Computed values

- LaYCu2S2Te2 (space group Pc): HSE06 hybrid DFT mean Y–neighbor distance (4 nearest neighbors) 2.853 Å, mean La–neighbor distance (4 nearest neighbors) 2.900 Å
- hexagonal Ba1 Bi1 Cu1 (space group P63/mmc, hexagonal), Ge(Bi), site fraction 1/8: DFT (PBEsol) substitution energy E_sub 0.56 eV
- monoclinic Bi1 Ga1 O3 (space group Cm, monoclinic), Ga(Bi) (q = 0), supercell of 30 atoms: r2SCAN meta-GGA average outward movement of the atoms coordinating the defect site -0.179 Å, greatest distance moved by any host atom 0.681 Å
- rhombohedral ordered MgHf0.5Ti0.5O3 (space group R3, rhombohedral): N12 (remark: doubtful) electron effective mass m* 5.39 m0